Crystal; Symmetry; System; Functional; net magnetic moment μ [μB/atom]
MnCd3Te4; Pmm2; +3% biaxial strain in the (001) plane; B3LYP; 0.00
AgGdGe; P-62m; +1.6% biaxial strain in the (0001) plane; PBEsol; 2.35